DFT results

orthorhombic antipolar Hf₀.₅Zr₀.₅O₂ (space group No. 61, Pbca) containing gadolinium on 6.25% of its cation sites and charge-balancing oxygen vacancies on 1.56% of its O sites, Hf₁₅Zr₁₅Gd₂O₆₃ SQS supercell, one configuration, matched to the polar phase's (111) plane at -1% biaxial strain, own lowest-energy orientation by HSE06 on r2SCAN+rVV10 geometries (remark: not checked against measurements; 4f levels left out) → computed bandgap energy (counting any defect levels) 4.97 eV
gas-phase reaction BH2OCH(CH2N(CH3)2)(CH3) → BH2OCHCH2N(CH3)2 + CH3 by a collision-limit estimate on ωB97M-V//PBE0-D3(BJ) with Lindemann falloff (remark: not checked against measurements) → log10 of an upper bound on the rate constant in s⁻¹ at 300 °C, in 100 Pa of N₂ -12.2
gas-phase reaction Cu(nacnac)(py) → Cu(nacnac) + pyridine, nacnac: N,N'-dimethyl-2,4-pentanediiminato, py: pyridine by a collision-limit estimate on CCSD(T)//PBE0-D3(BJ) (remark: not checked against measurements) → log10 of the upper-bound first-order rate constant (s⁻¹) in the high-pressure limit at 200 °C 8.2, log10 of the upper-bound first-order rate constant (s⁻¹) in the high-pressure limit at 300 °C 10.0, log10 of the upper-bound first-order rate constant (s⁻¹) in the high-pressure limit at 400 °C 11.3
the reaction HCOOH* → COOH* + H* on Mo(110) precovered with 1.7 PhEt per nm², 1.75 nm² cell, PhEt: ethylbenzene by RPBE//rev-vdW-DF2 (remark: the barrier may be too high, as the path starts above the reactants' lowest state; the search may have missed a lower arrangement of the layer; any barrier to entering the layer is left out) → apparent activation energy relative to the gas-phase reactant -0.24 eV
cristobalite-like GeSe2 in I-42d, Sb on Ge's site by r2SCAN+rVV10 → unpaired-electron count n_unp at a net charge of +1 0.0, unpaired-electron count n_unp at a net charge of 0 1, unpaired-electron count n_unp at a net charge of -1 0.0, Sb site-projected magnetic moment inside the PAW augmentation sphere, defect charge 0 0.11 μ_B
rhodium aluminide in Pm3̄m, freestanding 0.21-nm-thick (110)-oriented thin film, 1 atom thick, at 300 K, current in the [001] direction by PBEsol on rescaled r2SCAN geometries (remark: not checked against measurements) → ballistic-limit G/W (chemical potential shift Δμ = -0.2 eV) 5.10 G₀/nm, ballistic-limit G/W (chemical potential shift Δμ = -0.1 eV) 4.33 G₀/nm, ballistic-limit G/W (chemical potential shift Δμ = +0.1 eV) 3.44 G₀/nm, ballistic-limit G/W (chemical potential shift Δμ = +0.2 eV) 3.02 G₀/nm
hydrogen-free silicon oxycarbide glass with 9 atomic percent carbon (simulated as Si₄₂C₁₀O₆₄), one CO2 molecule, at one cell's bottleneck, in a ring of 6 Si, 2 C and 4 O atoms, centred 1.61 Å from the nearest atom of the undisturbed glass, closest contact O to O 2.32 Å, at the transition state by r2SCAN+rVV10 (remark: the glass is a bond-switching model; for the intact gas, which may also react with the glass) → QTAIM charge of the molecule -0.07 e, r_max (longest bond in the molecule) 1.171 Å, displacement of the most displaced atom of the amorphous host 0.77 Å, strain energy of the glass network 1.17 eV
CCHCC/Ru(101̄1) adsorption system by rev-vdW-DF2 → net charge of the adsorbed species by Bader analysis -1.15 e, Δφ on adsorption at 0.93 nm² per adsorbate -0.19 eV, top harmonic vibrational frequency of the adsorbed species 3058 cm^-1
gas-phase reaction PEt → P + Et by r2SCAN-D4//PBE0-D3(BJ) → bond dissociation energy at 298 K (as an enthalpy) 249.4 kJ/mol
Si-rich hydrogenated amorphous silicon nitride (a-SiN:H, 13 at.% H, Si₅₂N₅₆H₁₆ supercell), reaction Si-H + HF → Si-F + H2 of one molecule with one Si-H bond, site-averaged over 3 representative bonds by r2SCAN+rVV10 (remark: barely checked against measurements; the glass is a bond-switching model; probably about 0.2 eV too low, to judge by coupled cluster on molecules) → E(TS) − E(free molecule) − E(empty glass) 1.16 eV, activation energy Ea from the lowest-energy pre-reaction state at the bond 1.53 eV
splitting of chemisorbed SiClF₃ into adsorbed SiF₃ and a chlorine adatom on Si-terminated NiSi₂(111) by harmonic transition-state theory on rev-vdW-DF2 (remark: this method missed its lab check on barriers) → log10 of the rate constant of the forward reaction in s⁻¹ at 200 °C 4.8, log10 of the rate constant of the forward reaction in s⁻¹ at 300 °C 6.1, log10 of the rate constant of the forward reaction in s⁻¹ at 400 °C 7.0, log10(k_rev/s⁻¹) at 300 °C, per site at unit coverages -0.8, log10 of the probability of reaction per surface impingement from the gas at 300 °C -7.7
formation of surface-bound Al(CH₃) and acac fragments from Al(acac)(CH₃) adsorbed on the Al/Sc-terminated (111) facet of Al₃Sc, acac: acetylacetonate by RPBE//rev-vdW-DF2 (remark: this method puts whole depositions too far uphill) → reaction energy E_rxn, non-interacting separate adsorbates -0.18 eV